formula; symmetry; method; crystal density [g/cc]; energy relative to competing phases [meV atom⁻¹]; cohesive energy [eV atom⁻¹]; total DOS at the Fermi energy [per eV per atom]
CdCu₂GeO₄; I4̄2m, #121; r²SCAN+rVV10; 6.23; 175; 4.22; 0.33
TiIn₄Lu₁₅N₂₀; R3m, #160; r2SCAN; 10.95; 61; 5.98; 0.08